CrRuO5 (P-1) by r²SCAN+rVV10 -> largest site-resolved magnetic moment 1.50 μ_B, net magnetization 0.03 T, absolute value of the spin polarization at EF 26 %
Sr2P (R-3m) by r²SCAN (remark: the magnetic order is undecided) -> largest site-resolved magnetic moment 0.07 μ_B, net magnetization 0.07 T, absolute value of the spin polarization at EF 30 %
Fe9(OH)27·5H2O (P1) by r²SCAN+U+rVV10 (remark: the magnetic order is undecided) -> largest site-resolved magnetic moment 4.03 μ_B, net magnetization 0.09 T, energy of the lowest non-ferromagnetic order relative to the ferromagnetic state -9 meV per magnetic atom
Na2Mn2GeO5 (Pnma) by r²SCAN -> largest site-resolved magnetic moment 3.89 μ_B, net magnetization 0.00 T, energy of the lowest non-ferromagnetic order relative to the ferromagnetic state -104 meV per magnetic atom
CrTiNb2S4 (P2/c) by r²SCAN+rVV10 -> largest site-resolved magnetic moment 3.39 μ_B, net magnetization 0.00 T, absolute value of the spin polarization at EF 0.00 %, energy of the lowest non-ferromagnetic order relative to the ferromagnetic state -150 meV per magnetic atom
Fe2GaAl (I4/mmm) by r²SCAN -> largest site-resolved magnetic moment 2.32 μ_B, net magnetization 0.00 T, absolute value of the spin polarization at EF 0.00 %, energy of the lowest non-ferromagnetic order relative to the ferromagnetic state -10 meV per magnetic atom
SrLaAl (P2_1/m) by r²SCAN (remark: the magnetic order is undecided) -> largest site-resolved magnetic moment 0.18 μ_B, net magnetization 0.01 T, absolute value of the spin polarization at EF 13 %
doubly ordered perovskite NaNdMnWO6 by r²SCAN (remark: 4f moments left out) -> largest site-resolved magnetic moment 4.06 μ_B, net magnetization 0.00 T, energy of the lowest non-ferromagnetic order relative to the ferromagnetic state -14 meV per magnetic atom
CoTe2 (Pa-3) by r²SCAN+rVV10 -> largest site-resolved magnetic moment 1.10 μ_B, net magnetization 0.18 T, absolute value of the spin polarization at EF 82 %, energy of the lowest non-ferromagnetic order relative to the ferromagnetic state 119 meV per magnetic atom
V2RuAg (P4/nmm) by r²SCAN -> largest site-resolved magnetic moment 1.59 μ_B, net magnetization 0.00 T, absolute value of the spin polarization at EF 0.00 %, energy of the lowest non-ferromagnetic order relative to the ferromagnetic state -6 meV per magnetic atom
Ca6Ti5VN12 (Pmm2) by r²SCAN -> largest site-resolved magnetic moment 0.53 μ_B, net magnetization 0.00 T, absolute value of the spin polarization at EF 0.00 %, energy of the lowest non-ferromagnetic order relative to the ferromagnetic state -51 meV per magnetic atom
CrSi3 (C2/m) by r²SCAN (remark: the magnetic order is undecided) -> largest site-resolved magnetic moment 1.30 μ_B, net magnetization 0.06 T, absolute value of the spin polarization at EF 11 %, energy of the lowest non-ferromagnetic order relative to the ferromagnetic state 0.0 meV per magnetic atom
NiInO3 (P21/c) by r²SCAN+U -> largest site-resolved magnetic moment 1.54 μ_B, net magnetization 0.23 T, energy of the lowest non-ferromagnetic order relative to the ferromagnetic state 15 meV per magnetic atom
CuMnAsO4 (Cmcm) by r²SCAN+U -> largest site-resolved magnetic moment 4.25 μ_B, net magnetization 0.00 T, energy of the lowest non-ferromagnetic order relative to the ferromagnetic state -12 meV per magnetic atom
CuMgNiCoSe4 (I-4) by r²SCAN+rVV10 -> largest site-resolved magnetic moment 2.07 μ_B, net magnetization 0.00 T, absolute value of the spin polarization at EF 31 %, energy of the lowest non-ferromagnetic order relative to the ferromagnetic state -110 meV per magnetic atom
Bi25FeO40 (P23) by r²SCAN+U (remark: the magnetic order is undecided) -> largest site-resolved magnetic moment 3.77 μ_B, net magnetization 0.05 T, energy of the lowest non-ferromagnetic order relative to the ferromagnetic state 0.0 meV per magnetic atom